With PBEsol+DMFT, we obtain for a substitutional tantalum impurity at the vanadium site (Ta(V)) in VW2GeSi5 (I4mm, tetragonal) (1 in 4) a largest lasting moment of a d shell in the paramagnet of 0.165 μB and a largest instantaneous moment of a d shell of 1.838 μB.
With PBEsol+DMFT, we obtain for the (0001) surface of FePt3 (P63/mmc) (8.9 Å film) a largest lasting moment of a d shell in the paramagnet of 3.033 μB and a largest instantaneous moment of a d shell of 3.156 μB.
With PBEsol+DMFT, we obtain for Be substituting for Ni in Ni2GeO4 (Fd-3m) (1 in 8) a largest lasting moment of a d shell in the paramagnet of 1.876 μB and a largest instantaneous moment of a d shell of 1.909 μB.
Calculations on TlPdF3 (Pm-3m) with PBEsol+DMFT yield a largest lasting moment of a d shell in the paramagnet of 1.821 μB and a largest instantaneous moment of a d shell of 1.866 μB.
Calculations on a neutral O vacancy (next to 2 Cu) in Ba3RuCu2O9 (P-3m1) (30-atom cell) with PBEsol+DMFT yield a largest lasting moment of a d shell in the paramagnet of 1.657 μB and a largest instantaneous moment of a d shell of 2.221 μB.
With PBEsol+DMFT, we obtain for Zr5TiN (Cm, monoclinic) a largest lasting moment of a d shell in the paramagnet of 0.187 μB, a largest instantaneous moment of a d shell of 1.601 μB and a mass enhancement of the quasiparticles of 1.058.
With PBEsol+DMFT, we obtain for the (110) surface of MnCu2Ga (Fm-3m) (8.3 Å film) a largest lasting moment of a d shell in the paramagnet of 3.832 μB and a largest instantaneous moment of a d shell of 3.915 μB.
With PBEsol+DMFT, we obtain for a substitutional silicon impurity at the gallium site (Si(Ga)) (site 3 of 3) in FeIr6Ga5 (C2/m, monoclinic) (1 in 10) a largest lasting moment of a d shell in the paramagnet of 2.779 μB and a largest instantaneous moment of a d shell of 2.915 μB.
Calculations on Fe16Pt15Sb (I4/mmm) with PBEsol+DMFT yield a largest lasting moment of a d shell in the paramagnet of 2.661 μB and a largest instantaneous moment of a d shell of 2.865 μB.
With PBEsol+DMFT, we obtain for a substitutional scandium impurity at the yttrium site (Sc(Y)) (15-fold site) in Y2Co12P7 (P-6, hexagonal) (1 in 4) a largest lasting moment of a d shell in the paramagnet of 0.450 μB and a largest instantaneous moment of a d shell of 1.470 μB.
Calculations on FeTi2O5 (P-1) with PBEsol+DMFT yield a largest lasting moment of a d shell in the paramagnet of 3.834 μB and a largest instantaneous moment of a d shell of 3.866 μB.
Calculations on As substituting for Co in Heusler FeCo2Ge (Fm-3m) (1 in 16) with PBEsol+DMFT yield a largest lasting moment of a d shell in the paramagnet of 2.557 μB and a largest instantaneous moment of a d shell of 2.748 μB.
With PBEsol+DMFT, we obtain for the neutral selenium vacancy (V(Se)) (next to 2 Cr and 1 Se) in CrAuSe4 (P2/m, monoclinic) (24-atom cell) a largest lasting moment of a d shell in the paramagnet of 3.306 μB and a largest instantaneous moment of a d shell of 3.526 μB.
With PBEsol+DMFT, we obtain for a neutral Zr vacancy in ZrMoO4 (Cmmm) (24-atom cell) a largest lasting moment of a d shell in the paramagnet of 0.949 μB and a largest instantaneous moment of a d shell of 1.678 μB.
With PBEsol+DMFT, we obtain for MoBrCl3 (C2/m, monoclinic) a largest lasting moment of a d shell in the paramagnet of 0.636 μB, a largest instantaneous moment of a d shell of 1.786 μB and a mass enhancement of the quasiparticles of 1.451.
With PBEsol+DMFT, we obtain for a substitutional hafnium impurity at the tantalum site (Hf(Ta)) (next to 2 Nb, 2 Ta and 4 W) in Ta2NbW5 (P2/m, monoclinic) (12.5% Hf) a largest lasting moment of a d shell in the paramagnet of 0.085 μB and a largest instantaneous moment of a d shell of 1.710 μB.